Calculated properties

At the DFT-r2SCAN level, IrNiLa3 in C2/m shows a formation energy of -0.47 eV/atom.
At the DFT-r2SCAN level, Rh4Fe3Ge in P4/mmm shows a formation energy of -0.31 eV/atom.
According to DFT-r2SCAN, In4Rb2O7 in P-31m has a formation energy of -1.77 eV/atom.
At the DFT-r2SCAN level, CuGaAl in P42/mmc shows a formation energy of -0.16 eV/atom.
According to r2SCAN+rVV10, Y5Bi4Sb in I4/m has a formation energy of -1.19 eV/atom.
At the DFT-r2SCAN level, V4Cr2Mn3 in P-3m1 shows a formation energy of -0.11 eV/atom.
According to DFT-r2SCAN, Pt4PdNi4 in I4/mmm has a formation energy of -0.06 eV/atom.
According to r2SCAN+rVV10, Np2TlRb3S6 in C2/m has a formation energy of -1.57 eV/atom.